DFT results

1. ordered Ta0.5Nb0.5N [No. 44]: DFT (PBEsol) hole mass (harmonic mean over directions) 0.156 m_e, shear modulus (Hill average) 259.8 GPa, Young's modulus (Hill average) 625.1 GPa, Poisson's ratio (Hill average) 0.203, longitudinal speed of sound in a polycrystal 7.698 km/s
2. GeSe, 2D sheet, biaxially strained in plane by +0.5%: PBE+D3 (remark: doubtful) electron affinity 2.93 eV
3. PtPdFe2 [No. 47]: PET-OMat-S (machine-learned potential) bulk modulus 161 GPa
4. ordered PbHf0.5Ti0.5O3 [No. 38]: DFT (PBE) calculated band gap 2.29 eV
5. Fe2PtCo [No. 47]: DFT (PBE) density of states within about 0.2 eV of the Fermi level 1.067 states/eV per atom, spin polarisation near the Fermi level -69.72 %, largest spin moment on one atom 2.817 μB
6. Ni3AuIn2 [No. 164]: DFT (PBE) volume 15.1 Å³ per atom
7. La4NiOS6 [No. 186]: DFT-LDA magnetic moment 0.17 μB per atom
8. ordered NaTa0.5Nb0.5O3 [No. 146]: DFT (PBE) electron effective mass 0.75 electron masses